DFT results

With r2SCAN on HSE06 geometries, we obtain for Ge on Y's site next to N on O's site in cubic Y2O3 (Ia-3) (charge -1, spin 1/2, on the Y site with 6 O at a mean 2.28 Å, about C1 symmetry, nucleus: O with 1 Ge at 1.95 Å and 3 Y at 2.31 to 2.48 Å, 1.95 Å from the atom with the most spin) (remark: this charge is never the stable one) a CQ(¹⁷O) of -4.92 MHz and a net unpaired spin inside the atomic Voronoi polyhedron of 0.101 electrons.
With r2SCAN+rVV10//rev-vdW-DF2, we obtain for the loss of CH3* from Al(CH3)* to leave Al* on the Rh(100) facet (remark: this method puts whole depositions too far uphill) a reaction energy E_rxn, non-interacting separate adsorbates of 0.19 eV.
Calculations on the reaction O-H* + SiCl4 → O-SiCl3* + HCl (first ligand exchange) on β-Ga2O3(010) slab hydroxylated with 5.8 terminal and 5.8 bridging OH per nm² (1.37 nm² cell) with r2SCAN+rVV10 yield a highest occupied level of the slab relative to the vacuum level before the reaction of -6.92 eV, a vacuum-aligned lowest empty level of the slab before the surface reaction of -3.52 eV, a post-reaction HOMO level of the slab relative to E_vac (any gaseous by-product removed) of -7.45 eV and an E_LUMO of the reacted slab vs. vacuum (any gas-phase product removed) of -4.03 eV.
With PBEsol on HSE06 geometries, we obtain for B on Si's site with added H (charge 0; 3.5 Å into the Si from the interface; nearest its centre are B at 0.7 Å, H at 0.7 Å and Si at 2.3 Å) in a stack of SiO2 on Si(001) (remark: atoms' shifts narrowly missed their lab check; one small model of the interface) a mean defect-induced chemical shift of the silicon 2p binding energy (initial state, 4 atoms, lower-valued of 2 environments at 3.8 Å from the defect centre) of -0.03 eV, a defect-induced Si 2p core-level binding energy shift (initial-state approximation, single atom at 3.8 Å from the defect centre, higher-valued of 2 groups there) of 0.14 eV, a defect-induced initial-state Si 2p binding-energy shift averaged over 2 atoms 4.1 Å from the defect center of -0.06 eV and a defect-induced initial-state Si 2p binding-energy shift averaged over 2 atoms 4.2 Å from the defect center of -0.06 eV.
Calculations on F interstitial migration in Nb (Im-3m) with RPBE on rescaled r2SCAN geometries (remark: not checked against measurements) yield a classical energy barrier to three-dimensional migration (no ZPE) of 0.46 eV and an activation energy for three-dimensional migration including r2SCAN zero-point energy of 0.46 eV.
Calculations on one H atom captured by the Si monovacancy in MoSi2 (I4/mmm) with RPBE on rescaled r2SCAN geometries (remark: not checked against measurements) yield a log10 of the vacancy concentration per host atom required to trap 50% of the H at 100 °C of -20.8, a log10 of the vacancy concentration per host atom required to trap 50% of the H at 400 °C of -11.8 and a log10 of the vacancy concentration per host atom required to trap 50% of the H at 800 °C of -7.7.
Calculations on a 4-atom Pt cluster on monolayer 1T-PtSe2 (lowest form found, unreacted with the surface) with DFT (PBEsol) (remark: the same calculation in r2SCAN+rVV10 missed its lab check; rests on an intact structure that is metastable against reacting with the surface; the program warned about an electronic state) yield an E_bind per atom, free-atom reference (positive = stable) of 4.41 eV.
With r2SCAN+rVV10, we obtain for Ge(100)-(2×1) with one OH and one H on each dimer, all OH on the same side of the dimer row, after replacing 2.3 OH per nm² by Cl (1.28 nm² cell) a number of cleaved back bonds in the supercell of 0.
Calculations on SiH3SiH2 adsorbed on Ru(10-15) precovered with 8.9 O per nm² (1.35 nm² cell) with rev-vdW-DF2 (remark: the layer rearranges into a higher form than its reference, and a lower one may exist; an adsorbate has partly split; an adsorbed state may be short-lived; the search may have missed a lower arrangement of the layer) yield a net Bader charge of the adsorbate of 0.74 e, a Δφ on adsorption of -0.59 eV and an ω_max of the adsorbate (harmonic) of 2172 cm-1.
With one-shot HSE06 on r2SCAN+rVV10 orbitals and geometries, we obtain for a free-standing (100) film of 6 cation layers cut from polar orthorhombic (Pca21) ZrO2 (polar axis c, 1×2 cell, bare, doped with 2 Ga for Zr and 1 O vacancy per 51 Å² cell, dopants in the middle layers) (remark: not checked against measurements; the doped film is only metastable) a Ga incorporation energy per Ga (β-Ga2O3 in, monoclinic ZrO2 out) of 1.002 eV per Ga.
Calculations on rutile GeO2 with 5.6 substitutions per nm² (2 Br for one O) on its originally clean (110) facet (1.07 nm² cell) with r2SCAN+rVV10 (remark: a rebuilt layer, which a real surface needn't reach; sensitive to the slab's thickness) yield an avg. Bader partial charge prior to modification, surface Ge binding 1 added Br of 2.56 e, a mean net atomic charge (Bader) after modification, surface Ge with 1 added Br neighbors of 2.27 e, a mean Ge–O back-bond length before modification, for back bonds that stay intact, surface Ge bonded to 1 of the added Br of 1.977 Å and a dbb(Ge–O), mean over intact back bonds, after modification, surface Ge bonded to 1 added Br of 1.762 Å.
Calculations on the reaction SiH2I2* → SiH2I* + I* on Si-terminated CoSi2(111) precovered with 6.3 CH2CHCH2 per nm² (1.12 nm² cell) with harmonic transition-state theory on rev-vdW-DF2 (remark: this method missed its lab check on clean surfaces' barriers; the surface itself rearranges; the layer rearranges into a higher form than its reference, and a lower one may exist; the search may have missed a lower arrangement of the layer; a lower path may have been missed; no saddle, and the path may rise further) yield a log10 of the reverse rate coefficient in s⁻¹ per surface site at 300 °C, for unit coverages of the reacting species of 9.2.